DFT results

W at the Σ3 (112)[1-10] symmetric tilt grain boundary (coherent twin) in bcc Mo, 1.37 solutes per nm² of boundary by r2SCAN (remark: this method missed its lab check; the solute's site lies off the boundary plane) -> segregation energy at the most stable site, relative to the most stable site in bulk Mo (negative = bound) 0.01 eV